Ta6FeAs2 (#189)
functional: DFT-r2SCAN
remark: The state that began with all its spins parallel has lost its moments, and lies 0.99 meV per spin above this order in r2SCAN, which is far less than parallel spins do in the model. So its spins don't follow the model, and none of these values can be relied on
Neel temperature: 44 K
magnetic transition temperature (MFA): 65 K
Weiss temperature: -89 K

NiCu (#194)
functional: DFT-r2SCAN
Neel temperature: 153 K
maximum spin-wave velocity: 33 km s⁻¹
slowest magnon speed: 8.2 km s⁻¹

Sc6CrTe2 (P-62m)
functional: DFT-r2SCAN
Neel temperature: 293 K
magnetic transition temperature (MFA): 377 K
Weiss temperature: -129 K
magnon bandwidth: 98 meV
maximum spin-wave velocity: 37 km s⁻¹
slowest magnon speed: 30 km s⁻¹

KMnP (#129)
functional: DFT-r2SCAN
Neel temperature: 347 K
maximum spin-wave velocity: 36 km s⁻¹

Ag2Co2F7 (#141)
functional: DFT-r2SCAN
Neel temperature: 21 K
magnetic transition temperature (MFA): 39 K
Weiss temperature: -36 K
magnon bandwidth: 10 meV
maximum spin-wave velocity: 3.2 km s⁻¹
slowest magnon speed: 2.0 km s⁻¹

NiRh2Ir (#47)
functional: DFT-r2SCAN
Neel temperature: 180 K
magnetic transition temperature (MFA): 236 K
Weiss temperature: 92 K
maximum spin-wave velocity: 34 km s⁻¹

Y2Cr2Ge2C (C2/m)
functional: DFT-r2SCAN
Neel temperature: 886 K
Weiss temperature: -22 K
slowest magnon speed: 53 km s⁻¹

BaMnPF (#129)
functional: DFT-r2SCAN
Neel temperature: 229 K
magnetic transition temperature (MFA): 1070 K
magnon bandwidth: 126 meV
maximum spin-wave velocity: 32 km s⁻¹

Sc4Mg3Pt (P4/mmm)
functional: DFT-r2SCAN
Neel temperature: 63 K
maximum spin-wave velocity: 18 km s⁻¹
slowest magnon speed: 9.2 km s⁻¹

BaSrMnS3 (#62)
functional: DFT-r2SCAN
Neel temperature: 29 K

Ti2Fe2Rh2InAl (#115)
functional: DFT-r2SCAN
Neel temperature: 542 K
magnetic transition temperature (MFA): 647 K
Weiss temperature: -249 K
magnon bandwidth: 257 meV
maximum spin-wave velocity: 64 km s⁻¹

La2CoIr (#38)
functional: DFT-r2SCAN
Neel temperature: 269 K
Weiss temperature: 114 K
magnon bandwidth: 362 meV
maximum spin-wave velocity: 84 km s⁻¹

RbCoVSe3 (#11)
functional: DFT-r2SCAN
Neel temperature: 218 K
magnetic transition temperature (MFA): 567 K
maximum spin-wave velocity: 49 km s⁻¹